aluminum niobium carbide (AlNbC₂) (P6₃mc)
functional: PBE
volumetric mass density: 4.467 g/cm3
nearest-neighbor distance averaged over all atoms: 2.013 Å
cell length a: 3.405 Å
c-axis length: 10.66 Å

InGa₅P₃As₃ (P3m1), at p = 3 GPa
functional: WC
reciprocal of the direction-averaged inverse hole effective mass: 0.121 mₑ